Q: What does r²SCAN+rVV10 give for a 6-atom Ag cluster on monolayer MoSe2 (lowest form found, unreacted with the surface) (remark: this method missed its lab check; the program warned about an electronic state)?
A: The energy to remove one atom from the cluster as an isolated adatom is 1.97 eV.